DFT-PBEsol run on cubic STO (Pm3̄m, no. 221), barium on the strontium site, 1/8 substitution (remark: doubtful) finished: ΔE_sub = 0.40 eV
DFT-PBEsol run on Al₂NP (P3m1, no. 156), silicon on the phosphorus site, 1/9 substitution (remark: doubtful) finished: ΔE_sub = 2.23 eV
PBEsol+D3(BJ) run on tetragonal rutile tin dioxide, aluminum on the tin site, 1/8 substitution (remark: doubtful: it includes the strain energy of another functional's geometry) finished: ΔE_sub = -1.42 eV
DFT-r2SCAN run on Ge₇Si₃ (Cm, no. 8), arsenic on the silicon site (site 2 of 3), 1/9 substitution (remark: doubtful: it includes the strain energy of another functional's geometry) finished: ΔE_sub = 0.64 eV
DFT-r2SCAN run on SnSi₅C₆ (P31m, no. 157), germanium on the silicon site (site 2 of 2), 1/15 substitution finished: ΔE_sub = 1.24 eV
DFT-PBE run on MnFe₆Co (P4/mmm, no. 123), iridium on the cobalt site, 1/4 substitution finished: ΔE_sub = 0.13 eV
MACE-MPA-0 (machine-learned potential) run on Mg₂Pd₃O₈ (P6₃mc, no. 186), gold on the palladium site, 1/6 substitution finished: ΔE_sub = 1.79 eV
r2SCAN+rVV10 run on Li₄Zn₄AsP₃ (P4̄3m, no. 215), carbon on the arsenic site, 1/4 substitution (remark: doubtful) finished: ΔE_sub = 3.36 eV
MACE-MPA-0 (machine-learned potential) run on titanium orthosilicate (Cmmm, no. 65), nitrogen on the oxygen site (next to 1 Si and 2 Ti), 1/16 substitution finished: ΔE_sub = 4.45 eV
DFT (LDA) run on orthorhombic barium disilicide, arsenic on the silicon site (site 3 of 3), 1/16 substitution (remark: doubtful: it includes the strain energy of another functional's geometry) finished: ΔE_sub = -0.25 eV
MACE-MPA-0 (machine-learned potential) run on ilmenite-type zinc metastannate, gallium on the zinc site, 1/8 substitution finished: ΔE_sub = -0.52 eV
MACE-MPA-0 (machine-learned potential) run on Si7C (P-43m), B substituting for Si (next to 1 C), 1 in 28 finished: ΔE_sub = 0.31 eV